Q: What does r²SCAN give for LiAgAl₂Se₄ (lithium silver aluminum selenide) (I4̄)?
A: The hull distance is 0.0 meV per atom, the cohesive energy (E_coh) is 3.72 eV per atom and the ρ_calc is 4.21 g/cc.

Task: estimate the r²SCAN result for Mg₄Sn intermetallic (Imma).
Answer: maximum ρλ over the transport axes 18.9 ×10⁻¹⁶ Ω m²

Task: estimate the r2SCAN+U+rVV10 result for C₄H₁₂CoO₉ (Cc).
Answer: average volume of cobalt atoms by Bader partitioning 9.3 Å3, average volume of hydrogen atoms by Bader partitioning 2.2 Å3, average volume of carbon atoms by Bader partitioning 8.2 Å3 and average volume of oxygen atoms by Bader partitioning 16.0 Å3

Task: estimate the r2SCAN+rVV10 shifted to the HSE06 gap result for C₁₆H₂₄Cl₂N₂O₄ (P1̄).
Answer: calculated onset energy in excess of the band gap E_g 0.03 eV, absorption threshold for vertical transitions at α = 10 μm⁻¹ 3.48 eV, direct-transition absorption coefficient α(589 nm) 0.00 per μm and ideal solar cell efficiency η (thickness L = 0.5 μm, direct absorption) 4.0 %

Q: What does r²SCAN give for NaPd₃H₂ (sodium palladium hydride) (Cmmm)?
A: The ΔH_f is -0.19 eV per atom.

Task: estimate the r²SCAN result for La₂Ag₄Al₅ intermetallic (Fmmm).
Answer: 5d orbital population per La atom (occupied states) 2.2, occupied La 5d band centre relative to E_F -2.39 eV, 4f orbital population per La atom (occupied states) 0.2, occupied La 4f band centre relative to E_F -1.78 eV, 4d orbital population per Ag atom (occupied states) 9.7 and occupied Ag 4d band centre relative to E_F -5.83 eV

Task: estimate the r²SCAN result for Hf₂GaGe (hafnium gallium germanide) (P2₁/m).
Answer: imaginary part of the dielectric constant due to interband transitions at 0.5 eV 17, imaginary part of the dielectric constant due to interband transitions at 0.75 eV 19, imaginary part of the dielectric constant due to interband transitions at 1 eV 23, imaginary part of the dielectric constant due to interband transitions at 1.25 eV 20, imaginary part of the dielectric constant due to interband transitions at 1.5 eV 18 and imaginary part of the dielectric constant due to interband transitions at 2 eV 19

Q: What does r²SCAN give for Ni₃PtGa₂ intermetallic (Cmmm)?
A: The ratio of absorption cross-section to particle volume for a small sphere suspended in water at wavelengths of 400 to 700 nm is 19 μm²/μm³ and the ratio of absorption cross-section to particle volume for a small sphere suspended in water at wavelengths of 700 to 1350 nm is 3.9 μm²/μm³.

Q: What does r²SCAN give for Sr₃Ta₅O₁₅ (strontium tantalum oxide) (P4/mbm)?
A: The DOS(E_F) (with SOC) is 0.11 per eV per atom.

Q: What does r2SCAN+rVV10 give for AgMg₂SnSe₄ (silver magnesium tin selenide) (I4̄2m)?
A: The occupied Se 4p band centre relative to E_F is -3.59 eV.

Task: estimate the r²SCAN result for Sc₃Ru₃SiSb₂ (P6̄2m).
Answer: imaginary part of the dielectric constant due to interband transitions at 3 eV 21 and imaginary part of the dielectric constant due to interband transitions at 5 eV 6.7

Q: What does r2SCAN+U give for CeCoCr₂O₈ (cerium cobalt chromium oxide) (Cm)?
A: The density of states effective mass for electrons is 4.4 m_e, the effective density of states for electrons at room temperature is 2.4e+20 cm^-3, the energy distance to the next-lowest conduction band with the same spin orientation is 0.10 eV, the ΔE from CBM to opposite-spin CBM is 0.11 eV, the DOS effective mass m*_DOS (holes) is 32 m_e and the 300 K effective density of valence-band states N_V is 4.5e+21 cm^-3.